LiBi$_{4}$Nb$_{3}$O$_{14}$ [C2/c] by r2SCAN+rVV10 -> modulus of elasticity in shear 58 GPa, elastic modulus 150 GPa
Y$_{2}$Cu$_{2}$Sn [P4/mbm] by DFT-r2SCAN -> modulus of elasticity in shear 37 GPa, elastic modulus 96 GPa
Nb3Sb2Te5 [I-43m] by DFT-r2SCAN -> modulus of elasticity in shear 70 GPa, elastic modulus 170 GPa
CdZn4Se5 [I-4m2] by DFT-r2SCAN -> modulus of elasticity in shear 26 GPa, elastic modulus 68 GPa
Gd$_{2}$(CN$_{2}$)NBr [Cmmm] by DFT-r2SCAN -> modulus of elasticity in shear 35 GPa, elastic modulus 94 GPa
Ca$_{2}$InPN$_{4}$ [P2$_{1}$] by DFT-r2SCAN -> modulus of elasticity in shear 59 GPa, elastic modulus 152 GPa
LiSrCd$_{4}$ [P6/mmm] by DFT-r2SCAN -> modulus of elasticity in shear 14 GPa, elastic modulus 36 GPa
Ni2V4O9 [Cc] by r2SCAN+U -> modulus of elasticity in shear 89 GPa, elastic modulus 233 GPa
CaLaGe$_{3}$ [Fmmm] by DFT-PBEsol -> modulus of elasticity in shear 29 GPa, elastic modulus 74 GPa
HfIrSi [Pnma] by DFT-r2SCAN -> modulus of elasticity in shear 124 GPa, elastic modulus 314 GPa
K$_{14}$In$_{4}$O$_{13}$ [P2$_{1}$/c] by r2SCAN+rVV10 -> modulus of elasticity in shear 17 GPa, elastic modulus 44 GPa
Ba$_{3}$Ta$_{4}$O$_{12}$ [Im-3m] by DFT-PBEsol -> modulus of elasticity in shear 117 GPa, elastic modulus 295 GPa
PdBi [P6$_{3}$/mmc] by DFT-r2SCAN -> modulus of elasticity in shear 26 GPa, elastic modulus 72 GPa
Y3Co4 [C2/m] by DFT-r2SCAN -> modulus of elasticity in shear 24 GPa, elastic modulus 65 GPa
Zr$_{2}$CN [R-3m] by DFT-r2SCAN -> modulus of elasticity in shear 180 GPa, elastic modulus 435 GPa
K$_{2}$PtSe$_{2}$ [Immm] by r2SCAN+rVV10 -> modulus of elasticity in shear 19 GPa, elastic modulus 49 GPa